Computed values

Task: estimate the DFT (PBEsol) result for SrCaPt (F-43m).
Answer: average volume per atom 29.6 Å3/atom

Task: estimate the r2SCAN meta-GGA result for Li17Sr6Si7 (Fm-3m).
Answer: average volume per atom 21.3 Å3/atom

Task: estimate the r2SCAN meta-GGA result for Ca2PF (R-3m).
Answer: average volume per atom 20.9 Å3/atom

Task: estimate the r2SCAN meta-GGA result for La3PtIn5 (P-62m).
Answer: average volume per atom 26.9 Å3/atom